DFT results

Compound & Symmetry & System & Theory & Result & expt. \\
\hline
cubic Ti$_{4}$GeC$_{3}$ & P$\bar{4}$3m & - & GFN1-xTB (tight binding) & atomic volume 15.0 Å3/atom & - \\
orthorhombic Mn$_{2}$PtGa & Pmmm & [010] axis strained uniaxially by -2% & DFT (PBEsol) & DOS near E$_{F}$ (about ±0.4 eV) 0.766 states/eV per atom; largest local magnetic moment (spin contribution) 3.063 μ_B; energy difference ΔE with respect to the unstrained lattice 2.336 meV/atom; axial stress under uniaxial loading (tensile positive) -2.677 GPa & - \\
monoclinic CoPt$_{2}$NiSi$_{4}$ & Pm & sheared by +6.75% between the [001] and [010] axes & DFT (PBEsol) & DOS near E$_{F}$ (about ±0.2 eV) 0.265 states/eV per atom; energy difference ΔE with respect to the unstrained lattice 21.70 meV/atom; τ 7.723 GPa & - \\
β-tin(IV) nitride & - & - & HSE06 hybrid DFT & calculated min. direct gap 1.369 eV & Sn3N4 (γ, spinel, Fd-3m): band gap 1.55 eV \\